We ran PBEsol on cubic CdPtAgGa in F-43m and found that its density is 12.25 g/cm3, its mean nearest-neighbour (NN) spacing is 2.775 angstrom, its cell parameter a is 6.408 angstrom and its mean bond length between the Cd site and its 8 nearest neighbours is 2.775 angstrom.

We ran PET-OMat-S+D3(BJ) (machine-learned potential) on monoclinic YGaSc2Al2N6 in C2 (pressure: 4 GPa) and found that its V/N is 10.4 Å³/atom.

When orthorhombic K5RbS6 in Amm2 (ε_biax = -4.5% in the (100) plane) is calculated with r2SCAN+D4, the elastic strain energy is 14.73 meV/atom and the average in-plane stress (tensile positive) is -1.666 GPa.

We ran GW (G₀W₀@PBE) on cubic perovskite SrTiO3 (+1.6% axial strain along [111] at fixed cross-section) and found that its calculated minimum direct band gap is 3.551 eV. As measured, unstrained SrTiO3 (cubic perovskite, Pm-3m) has a smallest direct gap of 3.75 eV (Γ-Γ).